Ra3SnS4 (space group R3m) by r²SCAN+rVV10, averaged at 300 K => avg. m_h* 0.65 m0
BeS (space group P42/mnm) by a calculation of effective masses (r²SCAN on HSE06's structure, without spin-orbit coupling) => avg. m_h* 0.74 m0, m*_DOS,e 0.74 m0, electron effective mass in the lightest direction 0.44 m0, maximum directional electron effective mass 0.53 m0, splitting between the lowest and next conduction bands at the conduction band minimum 3.14 eV, m*_DOS,h 1.89 m0
ordered CuGa0.5Al0.5Se2 (space group I-4) by r²SCAN, averaged at 300 K => avg. m_h* 0.81 m0
TaThN3 (space group Pnma) by r²SCAN+rVV10, averaged at 300 K => avg. m_h* 0.46 m0
AuCuCl4 (space group C2/c) by r²SCAN, averaged at 300 K => avg. m_h* 3.48 m0
YAgTe2 (space group P3m1) by r²SCAN+rVV10, averaged at 300 K => avg. m_h* 0.53 m0
indium(I) bromide (InBr) (space group I41/amd) by r²SCAN+rVV10, averaged at 300 K => avg. m_h* 0.38 m0
SrTeI (space group P21/c) by r²SCAN+rVV10, averaged at 300 K => avg. m_h* 0.17 m0
BaGa2Te4 (space group I-4) by r²SCAN+rVV10, averaged at 300 K => avg. m_h* 1.30 m0
tetragonal La-1111 by r²SCAN, averaged at 300 K => avg. m_h* 0.81 m0
HfMgN2 (space group I41/amd) by r²SCAN, averaged at 300 K => avg. m_h* 0.631 m0
Ag2InAlTe4 (space group I-4) by r²SCAN+rVV10, averaged at 300 K => avg. m_h* 0.61 m0
GaInS3 (space group Cmc21) by r²SCAN+rVV10, averaged at 300 K => avg. m_h* 1.00 m0
GaInO3 (space group R3m) by a calculation of effective masses (r²SCAN on HSE06's structure, without spin-orbit coupling) => avg. m_h* 2.23 m0, m*_DOS,e 0.22 m0, electron effective mass in the lightest direction 0.22 m0, maximum directional electron effective mass 0.23 m0, splitting between the lowest and next conduction bands at the conduction band minimum 4.14 eV, m*_DOS,h 10.27 m0
ThTe2I2 (space group C2/m) by r²SCAN+rVV10, averaged at 300 K => avg. m_h* 1.43 m0
Cr2SeS2 (space group C2/c) by r²SCAN, averaged at 300 K => avg. m_h* 0.64 m0
Sn2HfS6 (space group P-3m1) by r²SCAN+rVV10, averaged at 300 K => avg. m_h* 1.15 m0
Bi12PoO20 (space group I23) by r²SCAN, averaged at 300 K => avg. m_h* 22.60 m0
SnCdI4 (space group R-3m) by r²SCAN, averaged at 300 K => avg. m_h* 1.42 m0
rhombohedral potassium niobate (space group R3m) by r²SCAN, averaged at 300 K => avg. m_h* 2.02 m0
Li3AcBi2 (space group P-3m1) by r²SCAN+rVV10, averaged at 300 K => avg. m_h* 0.31 m0
calcium zirconium borate (CaZr(BO3)2) (space group R-3) by r²SCAN, averaged at 300 K => avg. m_h* 2.37 m0
AlMgLiO3 (space group C2/m) by a calculation of effective masses (r²SCAN on HSE06's structure, without spin-orbit coupling) => avg. m_h* 2.29 m0, m*_DOS,e 0.45 m0, electron effective mass in the lightest direction 0.44 m0, maximum directional electron effective mass 0.49 m0, splitting between the lowest and next conduction bands at the conduction band minimum 2.40 eV, m*_DOS,h 8.07 m0
PbCN2 (space group C2/m) by r²SCAN+rVV10, averaged at 300 K => avg. m_h* 0.76 m0